First-principles data

formula, symmetry, system, functional, remark, result, experiment
BaCu6P2, "I4/mmm, #139", -, r²SCAN+rVV10, -, enthalpy of formation -0.36 eV atom⁻¹, -
MoCrNi2P4, "P-6m2, #187", -, r2SCAN, -, max. atomic moment 1.24 μB; saturation magnetization 0.00 T; absolute value of the spin polarization at E_F 0.0 %; energy change from FM to the most stable non-FM ordering -15 meV per magnetic atom, -
AgF3, "R-3c, #167", -, r2SCAN, -, volumetric mass density 4.51 g/cm^3; energy above the convex hull of competing phases -40 meV atom⁻¹, -
Fe3ScO6, "R3, #146", -, PBE, -, magnetization M 0.50 Bohr magnetons per atom, -
MnScF6, "C2/m, #12", -, r2SCAN, the magnetic order is undecided, max. atomic moment 3.29 μB; saturation magnetization 0.31 T; energy change from FM to the most stable non-FM ordering 0.0 meV per magnetic atom, -
VO, "Cmcm, #63", transition: Néel, r²SCAN fit to orders, -, Curie–Weiss temperature Θ_CW from exchange parameters fitted to magnetic orderings -2658 K, -
PbSi2O6, "P-31m, #162", -, HSEsol, -, calculated E_g 3.08 eV, -
Y4Pt3Hg, "Pm, #6", -, r2SCAN, -, rigidity modulus 30 GPa; Young's modulus E 81 GPa, -
ZrTiIn2, "P4/mmm, #123", -, r2SCAN, -, cell volume per atom 20.6 Å³/atom, -
rutile GeO2, "P4_2/mnm, #136", -, r2SCAN, -, volumetric mass density 6.22 g/cm^3; energy above the convex hull of competing phases -472 meV atom⁻¹; atomization energy per atom 5.00 eV atom⁻¹, "density 6.239 g/cm³ (tetragonal, 298 K), cohesive energy 4.9919 eV per atom (tetragonal, 0 K)"
KTaF6, "Fm-3m, #225", -, HSE06, -, calculated E_g 8.84 eV, -
Cr3Si-type Nb3Si, -, -, PBE, -, magnetization M 0.00 Bohr magnetons per atom, -